Formula	Space group	Case	Theory	Remark	Result
Mg2Ir5AlB2	P4/mbm	-	r2SCAN+SOC	The undoped crystal's own electrons and holes change the coefficient by 10 μV/K or more up to 10²¹ per cm³ at 300 K, up to 10²¹ at 600 K and up to 10²¹ at 900 K, and the second set's often at heavier doping and lower temperature too. Those values hang on the overlap, and on giving electrons and holes the same relaxation time. r2SCAN can close a real gap	intrinsic carrier concentration n_i at T = 300 K 6.6e+21 cm^-3; intrinsic carrier concentration n_i at T = 600 K 6.6e+21 cm^-3; intrinsic carrier concentration n_i at T = 900 K 6.6e+21 cm^-3
BaBiTaO6	P-31c	-	DFT-r2SCAN	without LO-TO splitting	highest-frequency Γ mode without LO–TO splitting 709 1/cm
In2GeTe4	I-4, No. 82	-	r2SCAN and r2SCAN+rVV10	signs depend on the cell's orientation	ionic Pockels tensor component r51^ion -17.1 pm/V; ionic Pockels tensor component r41^ion 13.3 pm/V; ionic Pockels tensor component r13^ion -1.92 pm/V; ionic Pockels tensor component r63^ion -1.40 pm/V
Bi2WO6	P42/mnm	-	r2SCAN+SOC	-	intrinsic thermopower at 900 K with a scattering rate proportional to the density of states -192 uV/K
LaAg2InF8	P2/m, No. 10	-	DFT-r2SCAN	has imaginary modes	electronic dielectric constant 2.68; RI 1.64; double refraction 0.008; below-bandgap Fresnel reflectance 0.058; optical polarizability 15.1 Å³ per formula unit; largest ω_LO among the polar modes 434 1/cm
CaIn2Se4	Cccm	-	r2SCAN+rVV10	-	F_vib including zero-point energy at 50 K 23 meV/atom; F_vib including zero-point energy at 100 K 17 meV/atom; F_vib including zero-point energy at 200 K -8 meV/atom; F_vib including zero-point energy at 298 K -45 meV/atom; F_vib including zero-point energy at 600 K -201 meV/atom; F_vib including zero-point energy at 1000 K -467 meV/atom
Ba2DyBiO6	Fm-3m, No. 225	-	DFT-r2SCAN	has imaginary modes; without LO-TO splitting	highest-frequency Γ mode without LO–TO splitting 723 1/cm
HgZn2Se3	Cc, No. 9	-	r2SCAN and r2SCAN+rVV10	signs depend on the cell's orientation	Pockels coefficient r42 3.25 pm/V; Pockels coefficient r13 3.15 pm/V; Pockels coefficient r31 1.01 pm/V; Pockels coefficient r53 -0.72 pm/V
Nd2CoPtO6	P2_1/c, No. 14	-	r2SCAN+U	without LO-TO splitting	highest-frequency Γ mode without LO–TO splitting 618 1/cm
Sr(BH4)2 (strontium tetrahydroborate)	Pbcn, No. 60	positive charge carriers (holes)	HSE06+SOC	-	Seebeck coefficient at 900 K and a carrier concentration of 1e+18 cm⁻³ 750 uV/K; Seebeck coefficient at 900 K and a carrier concentration of 1e+19 cm⁻³ 552 uV/K; Seebeck coefficient at 900 K and a carrier concentration of 1e+20 cm⁻³ 356 uV/K; Seebeck coefficient at 900 K and a carrier concentration of 1e+21 cm⁻³ 173 uV/K
KCuTe	P6_3/mmc, No. 194	temperature: 300 K	r2SCAN+rVV10	-	wavenumber below which vibrational modes carry 50% of the heat current 49 1/cm; wavenumber below which vibrational modes carry 90% of the heat current 101 1/cm
Ti3Si2	P4/mbm, No. 127	-	DFT-r2SCAN	-	T_c using a Morel–Anderson pseudopotential μ* of 0.10 0.26 K; T_c using a Morel–Anderson pseudopotential μ* of 0.16 0.00 K
Pb2TiO4	Pnma, No. 62	-	DFT-HSE06	-	electronic dielectric constant 4.52; RI 2.13; double refraction 0.099; below-bandgap Fresnel reflectance 0.130; optical polarizability 16.1 Å³ per formula unit
La2BiO5	C2	-	DFT-r2SCAN	-	C44 24.1 GPa; C55 42.0 GPa; C66 27.3 GPa; C15 -4.2 GPa; C25 -2.1 GPa; C35 -10.5 GPa
Ca3Pd2	R-3	at 300 K	DFT-r2SCAN	-	median mean free path (MFP) of heat-conducting phonons 27 nm; median v_g of heat-carrying phonons 2.0 km/s; κ-weighted median phonon relaxation time 14 ps
perovskite thulium chromite	-	-	r2SCAN+U	-	one-dimensional rms displacement of Tm atoms at 298 K 0.062 Å; one-dimensional rms displacement of Cr atoms at 298 K 0.052 Å; one-dimensional rms displacement of O atoms at 298 K 0.070 Å
Co2Mn3O8	Pmn2_1, No. 31	temperature: 300 K	r2SCAN+U	-	lattice thermal conductivity 18 W/m·K; monoisotopic lattice thermal conductivity 18 W/m·K; κ_lat (grain size 100 nm) 9.7 W/m·K; lattice component of thermal diffusivity 6.3 mm²/s; C_V per unit volume 2.94 MJ/(m³ K); C_v-weighted anharmonic phonon linewidth as % of frequency 0.82
hexagonal-diamond germanium	P6_3/mmc, No. 194	electron transport	r2SCAN+SOC	The undoped crystal's own electrons and holes change the coefficient by 10 μV/K or more up to 10¹⁸ per cm³ at 300 K, up to 10¹⁹ at 600 K and up to 10¹⁹ at 900 K, and the second set's often at heavier doping and lower temperature too. Those values hang on the gap, and on giving electrons and holes the same relaxation time. r2SCAN can close a real gap. HSE06 gives these bands a gap of 0.29 eV	Seebeck coefficient at 900 K and a carrier concentration of 1e+18 cm⁻³ -146 uV/K; Seebeck coefficient at 900 K and a carrier concentration of 1e+19 cm⁻³ -182 uV/K; Seebeck coefficient at 900 K and a carrier concentration of 1e+20 cm⁻³ -214 uV/K; Seebeck coefficient at 900 K and a carrier concentration of 1e+21 cm⁻³ -112 uV/K
Be2SnSiP4	I-4, No. 82	-	HSE06+SOC	-	undoped electrical conductivity over relaxation time at 900 K 0.00027 ×10¹⁸ per Ω m s
MoAlB MAB phase	Cmcm	-	r2SCAN+SOC	The undoped crystal's own electrons and holes change the coefficient by 10 μV/K or more up to 10²¹ per cm³ at 300 K, up to 10²¹ at 600 K and up to 10²¹ at 900 K, and the second set's often at heavier doping and lower temperature too. Those values, of which some even have their sign reversed, hang on the overlap, and on giving electrons and holes the same relaxation time. r2SCAN can close a real gap. HSE06 gives these bands no gap	undoped electrical conductivity over relaxation time along the a axis at 300 K 330 ×10¹⁸ per Ω m s; undoped electrical conductivity over relaxation time along the a axis at 600 K 320 ×10¹⁸ per Ω m s; undoped electrical conductivity over relaxation time along the a axis at 900 K 330 ×10¹⁸ per Ω m s; intrinsic electrical conductivity in the b direction divided by the relaxation time at 300 K 60 ×10¹⁸ per Ω m s; intrinsic electrical conductivity in the b direction divided by the relaxation time at 600 K 61 ×10¹⁸ per Ω m s; intrinsic electrical conductivity in the b direction divided by the relaxation time at 900 K 64 ×10¹⁸ per Ω m s
CuIn3P2S2	P-4m2, No. 115	temperature: 300 K	DFT-r2SCAN	-	cubic anharmonicity of the forces at classical thermal amplitudes as a percentage of the harmonic term 20; percentage share of four-phonon interactions in the scattering of heat-conducting phonons 19; percentage of lattice thermal conductivity from wave-like tunnelling 1
Rb3Ag3P2	R-3m	-	r2SCAN+rVV10	-	one-dimensional rms displacement of Rb atoms at 298 K 0.165 Å; one-dimensional rms displacement of Ag atoms at 298 K 0.136 Å; one-dimensional rms displacement of P atoms at 298 K 0.132 Å
BiInS	C2/m, No. 12	electron transport	HSE06+SOC	-	Seebeck coefficient at 900 K and a carrier concentration of 1e+18 cm⁻³ -66 uV/K; Seebeck coefficient at 900 K and a carrier concentration of 1e+19 cm⁻³ -223 uV/K; Seebeck coefficient at 900 K and a carrier concentration of 1e+20 cm⁻³ -125 uV/K
Ca4IrO6	R-3c, No. 167	-	PBEsol+U	-	largest ω_LO among the polar modes 598 1/cm